DFT results

With DFT-r2SCAN, we obtain for a (11-20) slab of SnPdIrHf2As (R3m) a surface energy of 1.79 J/m^2.
Calculations on the (10-10) surface of Lu3Pd4 (R-3) with r²SCAN+rVV10 yield a surface energy of 1.59 J/m^2.
With DFT-r2SCAN, we obtain for a (111) slab of Ga2Ge2O7 (C2/m) a surface energy of 0.88 J/m^2.
With DFT-r2SCAN, we obtain for a (110) slab of Ti-Ir-Pd compound Ti2IrPd2 (I4/mmm) a surface energy of 1.55 J/m^2.
Calculations on a (02-21) slab of CuLiSi2B12 (R3m) with DFT-r2SCAN (remark: may be polar) yield a surface energy of 2.02 J/m^2.
Calculations on a (105) slab of BiLaO2Se (I41/amd) with DFT-r2SCAN yield a surface energy of 0.72 J/m^2.
Calculations on a (100) slab of beryllium aluminum carbide (BeAl2C2) (P-4m2) with DFT-r2SCAN (remark: may be polar) yield a surface energy of 2.31 J/m^2.
With DFT-r2SCAN, we obtain for a (103) slab of FeTa4SiB2 (I4/mcm) a surface energy of 3.29 J/m^2.
Calculations on a (110) slab of Ge2ON2 (Imm2) with r²SCAN+rVV10 (remark: may be polar) yield a surface energy of 2.08 J/m^2.
With DFT-r2SCAN, we obtain for a (001) slab of ZnCdCu4Ge2O8 (P1) a surface energy of 0.70 J/m^2.
Calculations on the (001) surface of SrLa8Zr7N16 (P1) with DFT-r2SCAN yield a surface energy of 1.16 J/m^2.
Calculations on a (10-10) slab of lithium zirconium oxide (LiZr2O3) (P63/mcm) with DFT-r2SCAN yield a surface energy of 1.80 J/m^2.
With r²SCAN+rVV10, we obtain for a (010) slab of monoclinic WCdSr2O6 a surface energy of 1.21 J/m^2.
Calculations on a (001) slab of actinium oxyiodide (AcOI) (P4/nmm) with r²SCAN+rVV10 yield a surface energy of 0.14 J/m^2.
With DFT-r2SCAN, we obtain for the (116) surface of LuZrGa4 (I-4m2) (remark: perhaps lowered by a distortion) a surface energy of 1.22 J/m^2.
With DFT-r2SCAN, we obtain for the (110) surface of Ta3Ge (I-4) a surface energy of 2.20 J/m^2.